crystal & system & theory & remark & binding energy E$_b$ of the silicon 2p3/2 level with respect to the vacuum level on a scale anchored to one measured peak [eV] & Si 2p3/2 relative binding energy (substrate line set to zero) [eV] \\
\hline
OH/Si(111) (1 ML, atop) & surface Si atom (bonded to 4 Si; 2.4 Å below the surface's top heavy atom; one of 9 alike) & PBEsol ΔSCF on r2SCAN+rVV10 geometries & an idealized termination & 103.49 & -0.26 \\